First-principles data

According to r²SCAN+rVV10, H<sub>15</sub>N<sub>35</sub>Si<sub>50</sub> glass (2.273 g/cc) (remark: a learned potential made the glass) has a phonon heat capacity C<sub>v</sub>(500 K) in the harmonic approximation of 1.01 J/g·K and a phonon heat capacity C<sub>v</sub>(600 K) in the harmonic approximation of 1.08 J/g·K.